| formula | symmetry | functional | ρ [g/cm^3] | mean nearest-neighbor separation [angstrom] | lattice parameter along the a axis [angstrom] | unit cell dimension b [angstrom] | cell parameter along the c axis [angstrom] | average distance from Al to its 8 nearest neighbors [angstrom] |
|---|---|---|---|---|---|---|---|---|
| CoNi4AlSi4 | Cmmm, no. 65 | DFT (PBEsol) | 6.551 | 2.370 | 3.988 | 19.83 | 2.776 | 2.480 |